Simulation summary

r2SCAN on HSE06 geometries predicts that the Si-In pair (Si_Hf–In_Hf) in monoclinic hafnium(IV) oxide (P2_1/c, No. 14) (charge 0, spin 1/2, about C1 symmetry) (remark: a lower, rearranged state exists) has a total net spin on hafnium atoms of -0.02 electrons, a total net spin on indium atoms of 0.00 electrons, a total net spin on oxygen atoms of 1.02 electrons and a total net spin on silicon atoms of 0.00 electrons. HSE06 ΔSCF on r2SCAN+rVV10 geometries predicts that a surface O atom (bonded to 2 Si, and to Mg of the adsorbate; 1.7 Å below the adsorbate-free surface's top heavy atom) beside the adsorbed product of the step O-Mg(C5H5)* + O3 → O-Mg(C5H5O3)* (earlier: MgCp2 binds at O-H and loses Cp as CpH) on low-cristobalite SiO2 (101) facet terminated by single silanols at 4.9/nm² (coverage 0.61 per nm²) (remark: its lab check passed, but had no case like this; the product may have lower forms) has an O 1s core ionization energy (relative to the vacuum level of the surface with no adsorbate, calibrated using one experimental peak) of 538.55 eV and an O 1s CLS relative to the substrate component of 0.60 eV. rev-vdW-DF2 gives the band of the bend of OH bonded to two Al (the 3rd highest in wavenumber of 4 such; 4 modes per cell) at the reacting site after the step O-H* + MoCl5 → O-MoCl4* + HCl on α-Al2O3(0001) (hydroxylated, bridging OH: 15.3 nm⁻²) (1.4 nm² cell) (remark: not checked against measurements; the product may have lower forms) an out-of-plane IR intensity per cell of 70 km/mol.